DFT results

compound, symmetry, system, measured, theory, remark, surface energy [J m⁻²]
rock-salt sodium iodide(110) surface, -, 9.1-Å-thick slab, -, vdW-DF-cx, -, 0.30
Ga₂Al₃Sb₅(100) surface, C2, 19.4-Å-thick slab, -, PBE, doubtful: it includes the strain energy of another functional's geometry, 0.78
ScTlS2, P63/mmc, "(11-20) surface, 9.5 Å film", -, PBE, -, 0.49
HfTaNbC₃(112̄0) surface, P3m1, 8.0-Å-thick slab, -, r2SCAN, doubtful: it includes the strain energy of another functional's geometry, 3.55
periclase (magnesium oxide), -, "(110)-oriented surface, 16.5-Å-thick slab", MgO (Fm-3m): mean surface energy 1 J/m² (298 K), PET-OMAD-S+D3(BJ) (machine-learned potential), -, 2.88
zinc tantalate(001) surface, C2, 5.8-Å-thick slab, -, PBEsol, -, 1.33
In₂GaAs₂Sb(100) surface, Imm2, 8.8-Å-thick slab, -, PET-MAD-S 1.6 (machine-learned potential), -, 0.54
TiNbSi₄(100) surface, Pmma, 5.4-Å-thick slab, -, PBEsol, -, 1.80
Ni2ZnGa, P4/mmm, "(110) surface, 10.1 Å film", -, WC, doubtful: it includes the strain energy of another functional's geometry, 1.49
α-PbO2-type germanium dioxide(100) surface, -, 6.5-Å-thick slab, -, LDA, doubtful: it includes the strain energy of another functional's geometry, 1.81
TaMoC₂(112̄0) surface, P6̄m2, 5.9-Å-thick slab, -, SevenNet-l3i5 (machine-learned potential), -, 2.83
B2NP, R3m, "(11-20) surface, 5.8 Å film", -, PBE, -, -0.14
BeCd4Se2Te3, Cm, "(010) surface, 8.7 Å film", -, PET-OMAD-S (machine-learned potential), -, 0.28
LaBiOSe2, P4/nmm, "(101) surface, 7.9 Å film", -, revPBE, doubtful: it includes the strain energy of another functional's geometry, 0.40
FeAsCl, Pmn21, "(010) surface, 22.9 Å film", -, PET-MAD-S 1.6 (machine-learned potential), -, 1.78
magnesium plumbide(111) surface, Fm3̄m, 8.0-Å-thick slab, -, PBEsol, -, 0.46
La₂BiO₂(101) surface, I4/mmm, 11.6-Å-thick slab, -, PBE, doubtful: it includes the strain energy of another functional's geometry, 0.70
RhCo, Amm2, "(010) surface, 5.5 Å film", -, PBEsol, -, 2.77
AlSnN₂Br(100) surface, I4̄m2, 3.7-Å-thick slab, -, PET-OMAD-S (machine-learned potential), -, 0.36
GeSiO₄(110) surface, C222₁, 5.0-Å-thick slab, -, PBEsol, -, 0.59
O'3-sodium nickel oxide(100) surface, -, 10.0-Å-thick slab, -, PBEsol, -, 0.99
RbNaTiF₆(110) surface, F4̄3m, 12.0-Å-thick slab, -, PET-OMAD-S (machine-learned potential), -, 0.29
anti-CdCl2-type cesium oxide(112̄0) surface, -, 6.2-Å-thick slab, -, PBEsol, -, 0.23
CdZnTe₂(110) surface, I4̄2d, 11.1-Å-thick slab, -, PET-OMAD-S (machine-learned potential), -, 0.29
In₂CTe(112̄0) surface, R3m, 6.0-Å-thick slab, -, PBE+D3(BJ), doubtful: it includes the strain energy of another functional's geometry, 0.74
MnCoAl₂(110) surface, P4/mmm, 7.9-Å-thick slab, -, PBE, doubtful: it includes the strain energy of another functional's geometry, 2.15
Cu₂AlGaO₄(112̄0) surface, P3̄m1, 5.9-Å-thick slab, -, PET-OMat-S+D3(BJ) (machine-learned potential), -, 1.39
FeSi-type osmium monosilicide(001) surface, P2₁3, 11.9-Å-thick slab, -, PBEsol, -, 3.03
In₃NAs₂(100) surface, Imm2, 6.0-Å-thick slab, -, PET-OMAD-S (machine-learned potential), -, 0.63
MgZnSSe(112̄0) surface, P3m1, 12.1-Å-thick slab, -, LDA, doubtful: it includes the strain energy of another functional's geometry, 0.44
CaHfO₂Te(100) surface, I4mm, 7.6-Å-thick slab, -, r2SCAN, doubtful: it includes the strain energy of another functional's geometry, 0.67
CdSiNSb(112̄0) surface, P3m1, 3.9-Å-thick slab, -, SevenNet-0 (machine-learned potential), -, 0.26